First-principles data

According to MPB, on r2SCAN with the gap of HSE06, O₆Sc₃Y (space group P2₁/m) has a shortest wavelength with anomalous dispersion in a waveguide of 563 nm.
According to MPB, on r2SCAN, γ-silver tungstate (gap: own) has a shortest wavelength with anomalous dispersion in a waveguide of 748 nm.
At the MPB, on r2SCAN with the gap of HSE06 level, Ba5As3O (space group I4/mcm) shows a shortest wavelength with anomalous dispersion in a waveguide of 1886 nm.
At the MPB, on r2SCAN+rVV10 with the gap of HSE06 level, Sb₃Te₆Y (space group P2₁/m) (remark: the shortest wavelength that was tried) shows a shortest wavelength with anomalous dispersion in a waveguide of 1976 nm.
At the MPB, on r2SCAN with the gap of HSE06 level, InO₃Ta (space group C2/m) shows a shortest wavelength with anomalous dispersion in a waveguide of 922 nm.
According to MPB, on r2SCAN with the gap of VASP's G₀W₀@r2SCAN, AlO₆Ta₂ (space group P4₂/mnm) (gap: G0W0) has a shortest wavelength with anomalous dispersion in a waveguide of 1339 nm.
According to MPB, on r2SCAN with the gap of HSE06, SnTe₄Tl₂Zn (space group I4̄2m) (remark: the shortest wavelength that was tried) has a shortest wavelength with anomalous dispersion in a waveguide of 1375 nm.
At the MPB, on r2SCAN with the gap of HSE06 level, tristrontium silicate (Sr₃SiO₅) (space group P4/ncc) shows a shortest wavelength with anomalous dispersion in a waveguide of 602 nm.
At the MPB, on r2SCAN+rVV10 with the gap of HSE06 level, Cu2ZnSiS4 (space group Pmn21) shows a shortest wavelength with anomalous dispersion in a waveguide of 662 nm.